First-principles data

Calculations on the (1 0 0) surface of MgAgZn<sub>2</sub> intermetallic (space group I-4m2) (8.2 Å slab) with DFT-PBEsol yield a work function of 4.07 eV.